Simulation summary

divanadium phosphide (Pnma) / PBEsol+DMFT at 600 K with a fixed double counting, paramagnetic / paramagnet's gap by DMFT 0.0 eV / mass enhancement by DMFT 1.3 / electronic heat capacity coefficient γ by DMFT, per formula unit 6.4 mJ/(mol K²) / largest instantaneous local moment along one axis by DMFT 1.88 μB / paramagnet's largest lasting local moment along one axis by DMFT 0.2 μB
Mg2Ru4SnSb (P4/mmm) / r2SCAN meta-GGA / density 9.34 g/cm³ / energy above competing phases 39 meV/atom / cohesive energy 4.48 eV/atom / states at Fermi level 0.85 per eV per atom
Y3BiTe3 (R3m) / DFT (PBE) / formation energy -1.2 eV/atom
dimagnesium carbide (Fm-3m), without spin polarization / r2SCAN meta-GGA / formation energy 0.2 eV/atom
Lu3CuO5 (R3m) / HSE06 hybrid DFT / calculated least direct gap 4.26 eV
SrCaCu4S4 (P2/m) / r2SCAN+rVV10 / volume 18 Å³/atom
Sc4TaN5 (R-3m) / r2SCAN meta-GGA / density 6.43 g/cm³ / energy above competing phases 50 meV/atom / states at Fermi level 0.17 per eV per atom
Mn3(CO3)2Br2 (P-3) / DFT (PBE) / formation energy -1.2 eV/atom